Calculated properties

DFT-PBEsol predicts that half-Heusler SnPtU has a density of states within about 0.2 eV of the Fermi level of 2.337 states/eV per atom, a mean Fermi velocity of 0.488 10⁵ m/s, a spin polarisation near the Fermi level of 99.04 %, a shear modulus (Hill average) of 40.21 GPa, a Young's modulus (Hill average) of 109.1 GPa and an elastic constant C11 of 194.8 GPa.
HSE03 predicts that Y2TeS (P6_3/mmc, no. 194) has a density of states within about 0.2 eV of the Fermi level of 0.224 states/eV per atom, a shear modulus (Hill average) of 46.59 GPa, a Young's modulus (Hill average) of 117.2 GPa, an elastic constant C11 of 122.6 GPa, an elastic constant C12 of 48.91 GPa and an elastic constant C13 of 61.61 GPa.
MS0 gives 1T-VTe2 (P-3m1) (-3% biaxial strain in the (0001) plane) a density of states within about 0.2 eV of the Fermi level of 0.411 states/eV per atom, a mean Fermi velocity of 3.403 10⁵ m/s, a spin polarisation near the Fermi level of 52.02 % and a largest spin moment on one atom of 1.482 μB.
DFT (r2SCAN) predicts that SnPbSe3 (Amm2, no. 38) (remark: doubtful: the cells may differ in a second way, such as a distortion that only some of them made, so their differences needn't come from the stated change) has a density of states within about 0.2 eV of the Fermi level of 0.181 states/eV per atom.
WC gives In3Fe2 (P-3m1, no. 164) (ε_biax = +2% in the (0001) plane) a density of states within about 0.2 eV of the Fermi level of 0.429 states/eV per atom, a spin polarisation near the Fermi level of -41.50 %, a largest spin moment on one atom of 2.380 μB, an energy relative to the unstrained cell of 9.369 meV/atom and a mean in-plane stress, positive in tension of 3.949 GPa.
HSE12s predicts that AlMo3Nb3Ta (R3, no. 146) has a density of states within about 0.2 eV of the Fermi level of 0.507 states/eV per atom.
hybrid DFT (HSE06) gives CrPd5Cu2 (I4/mmm) (remark: not the ground state; doubtful: the cell isn't fully relaxed) a density of states within about 0.2 eV of the Fermi level of 0.389 states/eV per atom, a spin polarisation near the Fermi level of 41.96 % and a largest spin moment on one atom of 3.632 μB.
DFT (r2SCAN) predicts that Cu7Au (Fm-3m, no. 225) has a density of states within about 0.2 eV of the Fermi level of 0.294 states/eV per atom, a shear modulus (Hill average) of 57.02 GPa, a Young's modulus (Hill average) of 153.0 GPa, an elastic constant C11 of 201.5 GPa, an elastic constant C12 of 140.4 GPa and an elastic constant C44 of 86.43 GPa.
DFT (r2SCAN) predicts that Sn2Mn2Sm (I4/mmm, no. 139) (cell parameters taken from SmMn2Ge2) has a density of states within about 0.2 eV of the Fermi level of 1.400 states/eV per atom, a spin polarisation near the Fermi level of 40.19 % and a largest spin moment on one atom of 5.319 μB.
DFT (r2SCAN) predicts that Ni2AuSn4 (R-3m) has a density of states within about 0.2 eV of the Fermi level of 0.348 states/eV per atom.
v2-sregTM predicts that In3Sc4Te (Cmmm, no. 65) has a density of states within about 0.2 eV of the Fermi level of 0.708 states/eV per atom.
DFT (r2SCAN) gives CdAlNi4Ca4 (Pmmm, no. 47) (cell parameters taken from Ca4Pt4AlCd) (remark: doubtful) a density of states within about 0.2 eV of the Fermi level of 0.518 states/eV per atom.
DFT (LDA) gives Au2Rh6Hf (Immm, no. 71) a density of states within about 0.2 eV of the Fermi level of 1.281 states/eV per atom.
DFT-PBEsol predicts that TiNa2FCl4 (P4/mmm, no. 123) has a density of states within about 0.2 eV of the Fermi level of 0.549 states/eV per atom, a spin polarisation near the Fermi level of 100 % and a largest spin moment on one atom of 0.863 μB.
SCAN predicts that FeLa2MgO6 (C2/m, no. 12) (at 6 GPa) has a density of states within about 0.2 eV of the Fermi level of 0.413 states/eV per atom, a spin polarisation near the Fermi level of -100 % and a largest spin moment on one atom of 1.646 μB.
TASK gives Ce2CN2O2 (P-3m1) a density of states within about 0.2 eV of the Fermi level of 0.360 states/eV per atom, a spin polarisation near the Fermi level of 100 % and a largest spin moment on one atom of 0.969 μB.
rVV10 gives Sr4PdCuZn2 (P-6m2) a density of states within about 0.2 eV of the Fermi level of 0.770 states/eV per atom, a shear modulus (Hill average) of 9.52 GPa, a Young's modulus (Hill average) of 25.17 GPa, an elastic constant C11 of 48.20 GPa, an elastic constant C12 of 25.80 GPa and an elastic constant C13 of 13.04 GPa.
r²SCAN+rVV10 gives Ga2Cu2La (P4/nmm, no. 129) (cell parameters taken from LaRh2Ga2) a density of states within about 0.2 eV of the Fermi level of 0.590 states/eV per atom.
DFT-PBEsol predicts that GaInLu4N2 (P-6m2, no. 187) (cell parameters taken from Y4InGaN2) has a density of states within about 0.2 eV of the Fermi level of 0.503 states/eV per atom, a shear modulus (Hill average) of 52.95 GPa, a Young's modulus (Hill average) of 126.4 GPa, an elastic constant C11 of 145.5 GPa, an elastic constant C12 of 35.75 GPa and an elastic constant C13 of 29.83 GPa.
DFT (r2SCAN) predicts that Au5Hf (Cmmm, no. 65) (cell parameters taken from HfRh5) has a density of states within about 0.2 eV of the Fermi level of 0.434 states/eV per atom.
DFT-PBEsol predicts that YZnSn (P63/mmc) has a density of states within about 0.2 eV of the Fermi level of 0.453 states/eV per atom.
PBEsol+U+SOC predicts that Al2PtCa (Cmcm, no. 63) (cell parameters taken from BaPtAl2) has a density of states within about 0.2 eV of the Fermi level of 0.518 states/eV per atom.
r²SCAN+rVV10 gives LaHg5Sr4 (P4/mmm, no. 123) a density of states within about 0.2 eV of the Fermi level of 0.660 states/eV per atom.
hybrid DFT (HSE06) gives Mn2Sc (Fd-3m, no. 227) (cell parameters taken from ScOs2) a density of states within about 0.2 eV of the Fermi level of 0.867 states/eV per atom, a spin polarisation near the Fermi level of -71.80 % and a largest spin moment on one atom of 3.786 μB.